First-principles data

With DFT (r2SCAN), we obtain for LiMgInF6 [P312, No. 149] a density of 4.29 g/cm3 and a cohesive energy of 4.46 eV per atom.